{"formula": "ordered SiTe₁.₅S₀.₅", "sg": "C2, No. 5", "xc": "hybrid DFT (HSE06)", "remark": "doubtful: it includes the strain energy of another functional's geometry", "energy of mixing from SiS2 and SiTe2 in the I-42d structure [meV/atom]": 25.89}